First-principles data

Calculations on a Ge atom (in GeH3; bonded to 3 H, and to O of the surface) of reacted GeH4 (split into GeH3 (on O) and H (on Hf)) on bare, unpassivated (001) surface of the monoclinic polymorph of HfO2 (surface concentration Γ = 0.95 nm⁻²) with r2SCAN ΔSCF on r2SCAN+rVV10 geometries (remark: not checked against measurements; the surface is metastable, as it has a lower form; a 3p hole stands in for the 3d one; other products may be lower) yield a core-level Ge 3d5/2 binding-energy shift (relative to Ge bonded to 4 H in gaseous GeH4) of -0.23 eV, an initial-state part of the Ge 3d5/2 shift (relative to Ge bonded to 4 H in gaseous GeH4) of 1.27 eV and a final-state (screening) part of the Ge 3d5/2 shift (relative to Ge bonded to 4 H in gaseous GeH4) of -1.50 eV. Calculations on a Ge atom (bonded to 4 Cl) of intact adsorbed GeCl4 on bare TiN(100) (coverage 0.86 per nm²) with PBEsol ΔSCF on r2SCAN+rVV10 geometries (remark: not checked against measurements; partly dissociated, with a bond stretched by over 18%; a 3p hole stands in for the 3d one) yield a core-level Ge 3d5/2 binding-energy shift (relative to Ge bonded to 4 Cl in gaseous GeCl4, after adding the adsorbate-free surface's work function) of -5.61 eV.